Calculated properties

With spin-polarised G₀W₀@r2SCAN+U (with r2SCAN+U's spin-orbit coupling added), we obtain for spinel cobalt ferrite (start: r²SCAN+U) a margin from the conduction edge up to the lowest empty d level by G0W0 from r2SCAN+U with spin-orbit coupling of 0.00 eV.